La2CoAuC [P4/mmm] | DFT (LDA) | DOS near EF (about ±0.4 eV): 0.641 states/eV per atom
Sr2Cu2HfSe5 [C2/m], (010) surface, 8.0 Å film | rev-vdW-DF2 | electron affinity χ: 3.45 eV
MnNiZn6 [P4/mmm], neutral Mn vacancy (VMn), 32-atom host supercell | DFT-r2SCAN | mean outward NN displacement Δr around the defect: -0.030 angstrom | maximum host-atom displacement: 0.130 angstrom
Ca2Zn3GaGe4 [P-4m2], neutral Zn-on-Ge antisite (ZnGe) (site 3 of 3), supercell size: 30 atoms, reference: pure elements | AM05 (remark: doubtful: it includes the strain energy of another functional's geometry) | formation energy E_f: 0.29 eV